amorphous SiO₂ with 4.1 OH/nm², reaction O-H* + SiH2I2 → O-SiH2I* + HI (first ligand exchange), A = 1.45 nm² per surface cell / HSE06-D3(BJ)//r2SCAN+rVV10 (remark: r2SCAN+rVV10 missed its lab check on barriers; one patch of a glass that a learned potential made) / activation energy from the adsorbed state: 1.05 eV / apparent barrier referenced to separated reactants: 0.09 eV / reverse barrier from the adsorbed products: 0.83 eV / energetic span δE, max(Ej − Ei) with state j after state i, desorption included: 1.05 eV